First-principles data

MgPb3O4 in I4mm, sheet, 1 layer; HSE06@PBE; calculated Eg^dir 3.841 eV